First-principles data

formula	space group	case	method	remark	result
TiGe2NbO6	P1	-	DFT-r2SCAN	-	shear modulus 24 GPa; Young's modulus 58 GPa
orthorhombic TiW2B4 (111) surface	Pmma	-	DFT-r2SCAN	-	work function 4.56 eV
rhombohedral NaTi3O2N2 (0001) surface	R-3m	slab: large	BEEF-vdW, on RPBE's structures	-	adsorption energy of CO by BEEF-vdW -0.51 eV
rhombohedral CaPd9Hg2	R-3m	-	DFT-r2SCAN	-	density 11.00 g/cm³; energy above competing phases 120 meV/atom; cohesive energy 3.51 eV/atom; states at Fermi level 0.84 per eV per atom
Mo6Ni3GaN2	P21	neutral N vacancy, N-rich	DFT-r2SCAN	-	formation energy 1.36 eV
tetragonal Li2MnHfO4	P41	-	a learned potential, on a structure that the potential relaxed and DFT didn't	-	volume by a learned potential, on a structure that it relaxed and DFT didn't 10.42 Å³ per atom; formation energy by a learned potential, on a structure that it relaxed and DFT didn't -2.792 eV per atom; energy above rivals by a learned potential, on a structure that it relaxed and DFT didn't 44 meV per atom
Sr5Au2O7	C2/m	-	DFT-r2SCAN	-	density 6.82 g/cm³; energy above competing phases 91 meV/atom; cohesive energy 4.74 eV/atom
trigonal Th2ZrO6	P-3m1	-	DFT-r2SCAN	-	bulk modulus 208 GPa
triclinic MgZnGe2AsP3	P1	-	r²SCAN+rVV10	-	formation energy -0.30 eV/atom
rhombohedral KSr15MgAl7Nb8O48	R3m	-	DFT-r2SCAN	-	volume 11.9 Å³/atom
trigonal AlVO4 (aluminum orthovanadate)	P3121	-	DFT-r2SCAN	-	electron self-trapping energy 0.81 eV; depth of the self-trapped electron's level 1.78 eV; self-trapping energy of an electron on a metal or metalloid 0.81 eV
rhombohedral CuAl2Cr3S8 (01-12) surface	R3m	-	DFT-r2SCAN	may be polar	surface energy 0.68 J/m2